Computed values

Ag3 Au4 [I4/mmm]
functional: EAM (force field)
shear modulus (VRH average): 30.89 GPa
Hill-averaged Young's modulus: 85.60 GPa
elastic stiffness coefficient c11: 181.1 GPa
elastic stiffness coefficient c12: 85.08 GPa
elastic stiffness coefficient c13: 112.1 GPa
elastic stiffness coefficient c33: 141.8 GPa

Ir1 Ni7 [Fm-3m]
functional: PET-OMat-S (machine-learned potential)
shear modulus (VRH average): 96.20 GPa
Hill-averaged Young's modulus: 250.2 GPa
elastic stiffness coefficient c11: 288.6 GPa
elastic stiffness coefficient c12: 169.1 GPa
elastic stiffness coefficient c44: 132.3 GPa
Hill-averaged Poisson ratio: 0.300

Ag3 Mg4 Sc1 [Im-3m]
functional: SevenNet-l3i5 (machine-learned potential)
shear modulus (VRH average): 17.19 GPa
Hill-averaged Young's modulus: 46.99 GPa
maximum phonon frequency at Γ (simulation cell): 252.0 cm⁻¹
Hill-averaged Poisson ratio: 0.367
longitudinal wave velocity of the polycrystalline aggregate: 4.040 km/s
transverse acoustic velocity vT in polycrystalline form: 1.852 km/s

Ag2 S3 Se1 Sn1 Zn1 [Cm]
functional: DFT-PBEsol
shear modulus (VRH average): 17.99 GPa
Hill-averaged Young's modulus: 49.26 GPa
Hill-averaged Poisson ratio: 0.369
longitudinal wave velocity of the polycrystalline aggregate: 4.092 km/s
transverse acoustic velocity vT in polycrystalline form: 1.862 km/s
Debye temperature derived from elastic moduli: 219.7 K